We ran r2SCAN+D3(BJ) on an atomically thin sheet of Mo3S3SeTe2 [Cm] (1 layer) and found that its hole conductivity effective mass (directional harmonic mean) is 6.304 mₑ.
When Ga4BAs5 [R3m] is calculated with hybrid DFT (HSE06), the calculated widest gap in the density of states around EF is 0.638 eV and the calculated HOMO-LUMO gap is 0.638 eV.
When the (0001) Cu3Rh3Ir surface [P6_3/m] (8.6 Å film) is calculated with DFT (r2SCAN), the DOS within ~0.2 eV of EF is 1.116 states/eV per atom.
We ran BEEF-vdW on ZnNi9Fe2 [P4/mmm] and found that its DOS within ~0.4 eV of EF is 0.805 states/eV per atom, its spin polarization P close to the Fermi level is -50.55 % and its maximum site-projected spin moment is 2.782 Bohr magnetons.
We ran DFT (r2SCAN) on the point defect O_S (next to 1 Mn and 2 Nb) in a sheet of Mn2NbS6 (1 in 18) (remark: doubtful) and found that its WF is 5.46 eV.
We ran hybrid DFT (HSE06) on the point defect As_Te (site 5 of 6) in Mo3HfSe2Te6 [P3m1] (1 in 24) (remark: doubtful: it includes the strain energy of another functional's geometry) and found that its energy of substitution is 1.02 eV.
We ran mBEEF on SnAl5W2Hf4 [P2/m] (far pair) (remark: doubtful: it includes the strain energy of another functional's geometry) and found that its defect pairing energy (negative when pairing is favourable) is 0.172 eV.
When an atomically thin sheet of WTaS2Se2 [Cm] (1 layer) is calculated with optB88-vdW (remark: doubtful: it includes the strain energy of another functional's geometry), the E_form is -0.81 eV/atom.
When the (110) Al5Ni4Ta surface [P4/mmm] (6.0 Å film) is calculated with DFT-PBEsol (remark: doubtful), the DOS within ~0.2 eV of EF is 0.592 states/eV per atom.
When SnRuSc2 [P4/mmm] is calculated with DFT (r2SCAN), the cell volume per atom is 19.5 Å³/atom.
We ran MACE-MPA-0 (machine-learned potential) on the neutral point defect Ti_Pt in Pt4Ti4GeSi3 [I-42m] (24-atom cell, from the pure elements) and found that its defect formation enthalpy ΔHf is 3.73 eV.
When a film with its surfaces parallel to the (10-10) planes of AlSr (about 12 Å thick, with In for the outermost Al) is calculated with HISS+SOC, the calculated electronic band gap is 0.00 eV.
When the point defect B_N (next to 3 Hf, 2 Ti and 1 Zr) in Ti2ZrHf5N4 [P1] (1 in 12) is calculated with r2SCAN+D3(BJ), the DOS within ~0.4 eV of EF is 0.425 states/eV per atom.
When Al2Ga5N7 [Imm2] is calculated with GW (G₀W₀@r2SCAN), the calculated widest gap in the density of states around EF is 3.651 eV and the calculated HOMO-LUMO gap is 3.651 eV.
We ran r2SCAN+rVV10+SOC on MgPd2Sb [Fm-3m] and found that its DOS within ~0.4 eV of EF is 0.304 states/eV per atom.
We ran DFT (r2SCAN) on Pd2NiPt3Si4 [Amm2] and found that its speed of sound (shear waves, polycrystal) is 1.923 km/s and its Debye temperature from elastic constants is 270.1 K.
When the (100) ZnCu2Au surface [I4/mmm] (7.5 Å film) is calculated with hybrid DFT (HSE06), the WF is 4.33 eV.
When AuSrP [Immm] is calculated with PET-OMat-S (machine-learned potential), the E_form is -0.85 eV/atom.
We ran DFT (r2SCAN) on the (001) surface of Pt7Ag4 [C2/m] (13.4 Å film) and found that its DOS within ~0.2 eV of EF is 0.795 states/eV per atom.
When Li substituting for Zn (site 3 of 3) in Mg3Cd2Zn3O8 [Pm] (1 in 6) is calculated with r2SCAN+SOC (remark: doubtful: it includes the strain energy of another functional's geometry), the energy of substitution is 1.39 eV.
When Ti2PbSnO6 [I4mm] is calculated with DFT-PBEsol, the K0 is 73 GPa.
When the neutral point defect V_Ge (site 2 of 2) in Zn2KRb3Ge2 [Pm] (32-atom cell, from the pure elements) is calculated with vdW-DF2 (remark: doubtful: it includes the strain energy of another functional's geometry), the defect formation enthalpy ΔHf is 1.84 eV.
We ran optB88-vdW on the (110) surface of Ca2PtAu [P4/mmm] (12.4 Å film) (remark: doubtful: it includes the strain energy of another functional's geometry) and found that its surface energy σ is 0.90 J/m².
We ran r2SCAN+D3(BJ) on an atomically thin sheet of Sb4SSeTe4 [Cm] (2 layers) and found that its cleavage energy is 0.38 J/m².
When the (100) Zn3Sr surface [C2/m] (15.2 Å film) is calculated with hybrid DFT (HSE06), the WF is 2.87 eV.
When the (001) CuNaF3 surface [Pnma] (5.4 Å film) is calculated with HSE12s (remark: doubtful: it includes the strain energy of another functional's geometry), the surface energy σ is 0.31 J/m².
We ran DFT (r2SCAN) on the neutral point defect V_Au (site 5 of 5) in In6Au5Sb4 [P1] (30-atom cell) and found that its DOS within ~0.4 eV of EF is 0.378 states/eV per atom.
When the neutral point defect V_Y in Au2RhY [P4/mmm] (32-atom cell) is calculated with DFT (r2SCAN), the DOS within ~0.4 eV of EF is 0.322 states/eV per atom.
We ran DFT-PBEsol on the point defect Mg_Lu (site 2 of 2) in ZnLu2O4 [C2/m] (1 in 8) and found that its energy of substitution is 4.83 eV.
We ran EV93 on MgLa3Pt2AuIn2 [Amm2] and found that its DOS within ~0.2 eV of EF is 0.702 states/eV per atom.
We ran DFT-PBEsol on Re substituting for Mn in VMnAl2 [P4/mmm] (1 in 8) and found that its DOS within ~0.4 eV of EF is 0.720 states/eV per atom, its spin polarization P close to the Fermi level is -2.05 %, its total magnetization of the cell is 18.01 Bohr magnetons and its maximum site-projected spin moment is 2.470 Bohr magnetons.
When the (110) FeMo4Nb5 surface [P4/mmm] (9.0 Å film) is calculated with HISS (remark: doubtful), the DOS within ~0.2 eV of EF is 0.472 states/eV per atom.